compound  system  functional  remark  E_seg vs. substitutional solute in bulk Cu (E_seg < 0: segregation favored) [eV]
Zn-doped Cu Σ5 (310)[001] symmetric tilt grain boundary (fcc)  substitutional at a Cu site 2.7 Å from the GB plane, one solute per 0.81 nm²  r2SCAN meta-GGA  this method missed its lab check  -0.03